- La2NdAl6 (P6/mmm), interstitial H: DFT (r2SCAN) (remark: 4f moments left out) binding energy E$_b$ of one inserted H atom 0.45 eV, lattice volume expansion due to a single hydrogen interstitial -28.3 Å³, change in total magnetization of the cell upon insertion of one H atom 0.00 μ_B
- ScMg$_3$ (Amm2), point defect H$_{i}$: DFT (r2SCAN) binding energy E$_b$ of one inserted H atom 1.00 eV, lattice volume expansion due to a single hydrogen interstitial 2.6 Å³, change in total magnetization of the cell upon insertion of one H atom 0.53 μ_B
- LaAcAl$_4$ (P6/mmm), point defect H$_{i}$: DFT (r2SCAN) binding energy E$_b$ of one inserted H atom 0.59 eV, lattice volume expansion due to a single hydrogen interstitial -2.7 Å³, change in total magnetization of the cell upon insertion of one H atom 0.00 μ_B
- Ba4Al5 (P-3m1), interstitial H: DFT (r2SCAN) binding energy E$_b$ of one inserted H atom 0.59 eV, lattice volume expansion due to a single hydrogen interstitial -4.4 Å³, change in total magnetization of the cell upon insertion of one H atom 0.00 μ_B
- PrRhGe3 (I4mm), interstitial H: DFT (r2SCAN) (remark: 4f moments left out) binding energy E$_b$ of one inserted H atom -0.66 eV, lattice volume expansion due to a single hydrogen interstitial 3.7 Å³, change in total magnetization of the cell upon insertion of one H atom 0.00 μ_B
- PaAl$_4$ (Imma), point defect H$_{i}$: DFT (r2SCAN) binding energy E$_b$ of one inserted H atom 0.08 eV, lattice volume expansion due to a single hydrogen interstitial 1.5 Å³, change in total magnetization of the cell upon insertion of one H atom 0.00 μ_B
- TbTh2Al6 (P6/mmm), interstitial H: DFT (r2SCAN) (remark: 4f moments left out) binding energy E$_b$ of one inserted H atom 0.36 eV, lattice volume expansion due to a single hydrogen interstitial -0.5 Å³, change in total magnetization of the cell upon insertion of one H atom 0.00 μ_B
- NdMg$_5$Ni (Cmcm), point defect H$_{i}$: DFT (r2SCAN) (remark: 4f moments left out) binding energy E$_b$ of one inserted H atom 0.45 eV, lattice volume expansion due to a single hydrogen interstitial 2.0 Å³, change in total magnetization of the cell upon insertion of one H atom 0.00 μ_B
- LaPrMg$_4$ (F$\bar{4}$3m), point defect H$_{i}$: DFT (r2SCAN) (remark: 4f moments left out) binding energy E$_b$ of one inserted H atom 0.47 eV, lattice volume expansion due to a single hydrogen interstitial 3.4 Å³, change in total magnetization of the cell upon insertion of one H atom 0.00 μ_B
- tetragonal BaCN$_2$, point defect H$_{i}$: DFT (r2SCAN) binding energy E$_b$ of one inserted H atom -1.99 eV, lattice volume expansion due to a single hydrogen interstitial 4.8 Å³, change in total magnetization of the cell upon insertion of one H atom 1 μ_B
- Co2NiAl3 (P-3m1), interstitial H: DFT (r2SCAN) binding energy E$_b$ of one inserted H atom -0.62 eV, lattice volume expansion due to a single hydrogen interstitial 3.4 Å³, change in total magnetization of the cell upon insertion of one H atom 0.60 μ_B
- TbCo2P2 (I4/mmm), hydrogen at an interstitial site (H_{i}): DFT (r2SCAN) (remark: 4f moments left out) binding energy E$_b$ of one inserted H atom -0.89 eV, lattice volume expansion due to a single hydrogen interstitial 3.5 Å³, change in total magnetization of the cell upon insertion of one H atom 0.02 μ_B
- Gd$_3$Sc$_3$OsPd$_2$ (P$\bar{6}$2m), point defect H$_{i}$: DFT (r2SCAN) binding energy E$_b$ of one inserted H atom 0.40 eV, lattice volume expansion due to a single hydrogen interstitial 3.3 Å³, change in total magnetization of the cell upon insertion of one H atom 0.31 μ_B
- Pr$_2$ScPt$_2$ (R$\bar{3}$), point defect H$_{i}$: DFT (r2SCAN) (remark: 4f moments left out) binding energy E$_b$ of one inserted H atom 0.98 eV, lattice volume expansion due to a single hydrogen interstitial -1.9 Å³, change in total magnetization of the cell upon insertion of one H atom 0.00 μ_B
- AlB2-type ThAl$_2$, point defect H$_{i}$: DFT (r2SCAN) binding energy E$_b$ of one inserted H atom 0.14 eV, lattice volume expansion due to a single hydrogen interstitial -0.2 Å³, change in total magnetization of the cell upon insertion of one H atom 0.00 μ_B
- hexagonal Mg$_2$Ni, point defect H$_{i}$: DFT (r2SCAN) binding energy E$_b$ of one inserted H atom 0.38 eV, lattice volume expansion due to a single hydrogen interstitial 4.6 Å³, change in total magnetization of the cell upon insertion of one H atom 0.00 μ_B